formula & space group & theory & remark & formation energy per atom [eV/atom] \\
\hline
FeNb$_{2}$Ta$_{3}$ & Cmmm & HSE06 & doubtful: it includes the strain energy of another functional's geometry & 0.09 \\
HfTa5Mo6 & Immm & r2SCAN+SOC & doubtful: it includes the strain energy of another functional's geometry & -0.16 \\